First-principles data

MACE-MPA-0 (machine-learned potential) gives V10Ge7 (P-31m) a VRH shear modulus G of 76.61 GPa, a Hill Young's modulus EH of 197.1 GPa, a second-order elastic constant C11 of 273.7 GPa, a second-order elastic constant C12 of 117.4 GPa, a second-order elastic constant C13 of 83.33 GPa and a second-order elastic constant C33 of 270.8 GPa.
DFT (PBEsol) predicts that CdHg2S3 (Cmc21) has a VRH shear modulus G of 16.07 GPa, a Hill Young's modulus EH of 44.28 GPa, a Poisson's ratio (Hill) of 0.378, a polycrystalline longitudinal sound velocity of 3.488 km s⁻¹, a shear sound speed (polycrystalline) of 1.547 km s⁻¹ and a Debye temperature from elastic wave velocities of 177.5 K.
MACE-MPA-0 (machine-learned potential) gives Sn₄S₅ (I4/m) a VRH shear modulus G of 18.58 GPa, a Hill Young's modulus EH of 49.66 GPa, a second-order elastic constant C11 of 80.52 GPa, a second-order elastic constant C12 of 31.71 GPa, a second-order elastic constant C13 of 32.53 GPa and a second-order elastic constant C33 of 104.2 GPa.
DFT (PBEsol) predicts that SrPbZr₃O₈ (Cm) has a VRH shear modulus G of 42.12 GPa, a Hill Young's modulus EH of 111.5 GPa, a frequency of the highest optical mode at Γ in the computed cell of 631.6 cm-1, an excess enthalpy over a mechanical mixture of C2/m Sr₂Zr₃O₈ and C2/m Pb₂Zr₃O₈ of -0.893 meV/atom, a Poisson's ratio (Hill) of 0.324 and a polycrystalline longitudinal sound velocity of 5.279 km s⁻¹.
DFT (PBEsol) gives Mg₂SnSiN₄ (I4̄2m) a VRH shear modulus G of 78.50 GPa, a Hill Young's modulus EH of 201.9 GPa, a second-order elastic constant C11 of 212.4 GPa and a second-order elastic constant C12 of 148.8 GPa.
MEAM (force field) gives CoPt5 (Cmmm) a VRH shear modulus G of 72.40 GPa, a Hill Young's modulus EH of 199.2 GPa, a Poisson's ratio (Hill) of 0.375, a polycrystalline longitudinal sound velocity of 4.300 km s⁻¹, a shear sound speed (polycrystalline) of 1.920 km s⁻¹ and a Debye temperature from elastic wave velocities of 264.0 K.
PET-OMat-S (machine-learned potential) gives La₂NiAl₄Ge₂ (I4/mmm) a VRH shear modulus G of 50.93 GPa, a Hill Young's modulus EH of 123.5 GPa, a second-order elastic constant C11 of 134.1 GPa, a second-order elastic constant C12 of 43.78 GPa, a second-order elastic constant C13 of 32.18 GPa and a second-order elastic constant C33 of 158.7 GPa.
SevenNet-l3i5 (machine-learned potential) gives V₂CoNi₅ (I4/mmm) a VRH shear modulus G of 69.47 GPa, a Hill Young's modulus EH of 189.4 GPa, a frequency of the highest optical mode at Γ in the computed cell of 296.7 cm-1, an excess enthalpy over a mechanical mixture of Pm3̄m VCo₃ and Pm3̄m VNi₃ of 7.467 meV/atom, a Poisson's ratio (Hill) of 0.364 and a polycrystalline longitudinal sound velocity of 6.202 km s⁻¹.
SevenNet-l3i5 (machine-learned potential) gives HfTi₃Pd₂ (P4mm) a VRH shear modulus G of 31.22 GPa, a Hill Young's modulus EH of 87.32 GPa, a second-order elastic constant C11 of 180.2 GPa, a second-order elastic constant C12 of 137.9 GPa, a second-order elastic constant C13 of 127.5 GPa and a second-order elastic constant C33 of 155.9 GPa.
PET-OMAD-S (machine-learned potential) gives YPb₃ (Pm3̄m) a VRH shear modulus G of 8.72 GPa, a Hill Young's modulus EH of 24.81 GPa, a second-order elastic constant C11 of 55.03 GPa, a second-order elastic constant C12 of 52.50 GPa, a second-order elastic constant C44 of 23.36 GPa and a Poisson's ratio (Hill) of 0.422.
MACE-MPA-0 (machine-learned potential) predicts that ScNi₂Pt₃ (Cmmm) has a VRH shear modulus G of 60.03 GPa, a Hill Young's modulus EH of 161.6 GPa, a frequency of the highest optical mode at Γ in the computed cell of 272.8 cm-1, a Poisson's ratio (Hill) of 0.346, a polycrystalline longitudinal sound velocity of 4.416 km s⁻¹ and a shear sound speed (polycrystalline) of 2.144 km s⁻¹.
SevenNet-l3i5 (machine-learned potential) predicts that CsVSe₂ (C2/c) has a VRH shear modulus G of 5.83 GPa, a Hill Young's modulus EH of 14.79 GPa, a Poisson's ratio (Hill) of 0.269, a polycrystalline longitudinal sound velocity of 2.143 km s⁻¹, a shear sound speed (polycrystalline) of 1.204 km s⁻¹ and a Debye temperature from elastic wave velocities of 121.6 K.
PET-OMat-S (machine-learned potential) gives Ni4SnGeS8 (F-43m) a VRH shear modulus G of 10.22 GPa, a Hill Young's modulus EH of 29.40 GPa, a frequency of the highest optical mode at Γ in the computed cell of 323.0 cm-1, an excess enthalpy over a mechanical mixture of Fd3̄m Ni₂GeS₄ and Fd3̄m Ni₂SnS₄ of 5.413 meV/atom and a Poisson's ratio (Hill) of 0.439.
SevenNet-0 (machine-learned potential) gives BaSr2CaO4 (P4/mmm) a VRH shear modulus G of 43.82 GPa, a Hill Young's modulus EH of 111.7 GPa, a frequency of the highest optical mode at Γ in the computed cell of 318.9 cm-1, a Poisson's ratio (Hill) of 0.275, a polycrystalline longitudinal sound velocity of 5.444 km s⁻¹ and a shear sound speed (polycrystalline) of 3.034 km s⁻¹.
SevenNet-0 (machine-learned potential) predicts that BeHg₃Te₄ (P4̄3m) has a VRH shear modulus G of 10.05 GPa, a Hill Young's modulus EH of 27.59 GPa, a second-order elastic constant C11 of 44.24 GPa, a second-order elastic constant C12 of 32.21 GPa, a second-order elastic constant C44 of 14.17 GPa and a Poisson's ratio (Hill) of 0.373.
PET-MAD-S 1.6 (machine-learned potential) predicts that Au₅Ga₂SnPb (Cm) has a VRH shear modulus G of 16.28 GPa, a Hill Young's modulus EH of 45.73 GPa, a frequency of the highest optical mode at Γ in the computed cell of 185.5 cm-1, an excess enthalpy over a mechanical mixture of P1̄ Au₅Ga₂Sn₂ and P1̄ Au₅Ga₂Pb₂ of 1.063 meV/atom, a Poisson's ratio (Hill) of 0.404 and a polycrystalline longitudinal sound velocity of 2.813 km s⁻¹.
DFT (PBEsol) predicts that AgSi₂P₃ (Cm) has a VRH shear modulus G of 41.27 GPa, a Hill Young's modulus EH of 108.1 GPa, a Poisson's ratio (Hill) of 0.310, a polycrystalline longitudinal sound velocity of 6.346 km s⁻¹, a shear sound speed (polycrystalline) of 3.329 km s⁻¹ and a Debye temperature from elastic wave velocities of 414.7 K.
PET-MAD-S 1.6 (machine-learned potential) predicts that Hf3ZrMo2Si4 (Amm2) has a VRH shear modulus G of 120.0 GPa, a Hill Young's modulus EH of 287.8 GPa, a frequency of the highest optical mode at Γ in the computed cell of 446.6 cm-1, an excess enthalpy over a mechanical mixture of P4/mbm Hf₂MoSi₂ and P4/mbm Zr₂MoSi₂ of -0.695 meV/atom, a Poisson's ratio (Hill) of 0.199 and a polycrystalline longitudinal sound velocity of 5.864 km s⁻¹.
DFT (PBEsol) gives BaCa3O4 (Pm-3m) a VRH shear modulus G of 59.00 GPa, a Hill Young's modulus EH of 147.7 GPa, a Poisson's ratio (Hill) of 0.252, a polycrystalline longitudinal sound velocity of 6.478 km s⁻¹, a shear sound speed (polycrystalline) of 3.732 km s⁻¹ and a Debye temperature from elastic wave velocities of 492.1 K.
MACE-MPA-0 (machine-learned potential) predicts that CaFeCoC₂ (I4̄m2) has a VRH shear modulus G of 65.80 GPa, a Hill Young's modulus EH of 164.2 GPa, a second-order elastic constant C11 of 261.4 GPa, a second-order elastic constant C12 of 58.27 GPa, a second-order elastic constant C13 of 62.06 GPa and a second-order elastic constant C33 of 134.1 GPa.
MACE-MPA-0 (machine-learned potential) predicts that Y2AlIr3 (R-3m) has a VRH shear modulus G of 49.07 GPa, a Hill Young's modulus EH of 132.4 GPa, a second-order elastic constant C11 of 219.0 GPa, a second-order elastic constant C12 of 97.07 GPa, a second-order elastic constant C13 of 104.8 GPa and a second-order elastic constant C33 of 267.8 GPa.
PET-OMat-S (machine-learned potential) predicts that IrFe₄Ru₄ (I4/mmm) has a VRH shear modulus G of 164.6 GPa, a Hill Young's modulus EH of 404.9 GPa, a second-order elastic constant C11 of 493.3 GPa, a second-order elastic constant C12 of 54.66 GPa, a second-order elastic constant C13 of 184.7 GPa and a second-order elastic constant C33 of 417.2 GPa.
DFT (PBEsol) predicts that CsTiO₆I (P312) has a VRH shear modulus G of 21.46 GPa, a Hill Young's modulus EH of 56.64 GPa, a second-order elastic constant C11 of 138.2 GPa, a second-order elastic constant C12 of 78.68 GPa and a second-order elastic constant C13 of 17.95 GPa.
SevenNet-0 (machine-learned potential) gives Sc₃IrRhSn (I4/mmm) a VRH shear modulus G of 25.96 GPa, a Hill Young's modulus EH of 72.52 GPa, a frequency of the highest optical mode at Γ in the computed cell of 206.8 cm-1, an excess enthalpy over a mechanical mixture of P4/mmm Sc₃Ir₂Sn and P4/mmm Sc₃Rh₂Sn of -7.753 meV/atom, a Poisson's ratio (Hill) of 0.397 and a polycrystalline longitudinal sound velocity of 4.356 km s⁻¹.
DFT (PBEsol) gives NaMg₂AlSe₂S₂ (Fmm2) a VRH shear modulus G of 12.48 GPa, a Hill Young's modulus EH of 33.97 GPa, a frequency of the highest optical mode at Γ in the computed cell of 433.7 cm-1, an excess enthalpy over a mechanical mixture of I4̄2m NaMg₂AlS₄ and I4̄2m NaMg₂AlSe₄ of 4.585 meV/atom, a Poisson's ratio (Hill) of 0.361 and a polycrystalline longitudinal sound velocity of 4.561 km s⁻¹.
SevenNet-0 (machine-learned potential) gives LiCu₂TaS₄ (P4̄2m) a VRH shear modulus G of 11.91 GPa, a Hill Young's modulus EH of 30.55 GPa, a second-order elastic constant C11 of 60.66 GPa, a second-order elastic constant C12 of 16.64 GPa, a second-order elastic constant C13 of 8.10 GPa and a second-order elastic constant C33 of 34.46 GPa.
SevenNet-0+D3(BJ) (machine-learned potential) predicts that CuAsF5 (C2/c) (remark: not the ground state) has a VRH shear modulus G of 11.02 GPa, a Hill Young's modulus EH of 28.04 GPa and a Poisson's ratio (Hill) of 0.272.
DFT (PBEsol) predicts that KRhS₂ (C2/m) has a VRH shear modulus G of 37.59 GPa, a Hill Young's modulus EH of 96.09 GPa, a second-order elastic constant C11 of 140.6 GPa, a second-order elastic constant C12 of 53.42 GPa, a second-order elastic constant C13 of 39.45 GPa and a second-order elastic constant C33 of 111.0 GPa.
DFT (r2SCAN) predicts that Rb₂Na₄AsP (Pmm2) has a VRH shear modulus G of 9.28 GPa, a Hill Young's modulus EH of 23.40 GPa, a frequency of the highest optical mode at Γ in the computed cell of 224.1 cm-1, an excess enthalpy over a mechanical mixture of Pmmn RbNa₂P and Pmmn RbNa₂As of 0.787 meV/atom, a Poisson's ratio (Hill) of 0.261 and a polycrystalline longitudinal sound velocity of 3.399 km s⁻¹.
PET-MAD-S 1.6 (machine-learned potential) predicts that NbRhPtCu (I4̄m2) has a VRH shear modulus G of 83.76 GPa, a Hill Young's modulus EH of 222.5 GPa, a second-order elastic constant C11 of 271.9 GPa, a second-order elastic constant C12 of 203.7 GPa, a second-order elastic constant C13 of 156.9 GPa and a second-order elastic constant C33 of 369.1 GPa.
MACE-MPA-0 (machine-learned potential) gives WMoIrAg (Pmm2) a VRH shear modulus G of 72.27 GPa, a Hill Young's modulus EH of 195.1 GPa, a Poisson's ratio (Hill) of 0.350, a polycrystalline longitudinal sound velocity of 4.523 km s⁻¹, a shear sound speed (polycrystalline) of 2.173 km s⁻¹ and a Debye temperature from elastic wave velocities of 290.3 K.
MACE-MPA-0 (machine-learned potential) predicts that LaRh₂O₆ (P3̄1m) has a VRH shear modulus G of 44.56 GPa, a Hill Young's modulus EH of 120.2 GPa, a second-order elastic constant C11 of 209.3 GPa, a second-order elastic constant C12 of 106.7 GPa, a second-order elastic constant C13 of 104.0 GPa and a second-order elastic constant C33 of 160.3 GPa.